Calculated properties

Formula	Symmetry	System	Theory	Remark	ZPL energy for electron capture by the +2 charge state [eV]	Franck–Condon shift for electron capture at charge +2 [eV]	⟨ħω⟩ (e⁻ capture, initial q = +2) [meV]	S (Huang–Rhys, lower bound) for e⁻ capture at q = +2	Classical ΔEb for nonradiative electron capture at charge +2 [eV]	Emission peak energy for radiative electron capture in charge state +2 [eV]
LuBiO3	C2/c	Bi on Lu's site, site 4c at 0.25 0.25 0	r2SCAN with HSE06 band edges	further charges may be stable	2.24	1.15	70	16.4	0.26	1.10